Simulation summary

[DFT-r2SCAN] oxygen vacancy near the Al2O3/Si(001) interface, 6.7 Å into the amorphous Al2O3 from interface 1, the upper (001) face of Si against Al2O3, at a site bonded to 3 Al, Fermi level at the VBM of Si, against O2 molecules (remark: one site in one model; not checked against measurements): E_f (q = 0) = 5.88 eV
[DFT-r2SCAN] amorphous Ga-Zn oxide (Ga:Zn = 2:1), O atom (bonded to 1 Ga and 3 Zn; 3.76 Å from the defect) at interstitial H (charge +1; as a hydroxyl; nearest metals Ga at 2.2 Å, Ga at 2.3 Å, Ga at 2.6 Å, Ga at 2.8 Å and Ga at 3.4 Å) (remark: such values missed their lab check; a learned potential made the glass): ¹⁷O quadrupole coupling constant (C_Q) = 3.90 MHz, asymmetry parameter of the nuclear quadrupole interaction = 0.25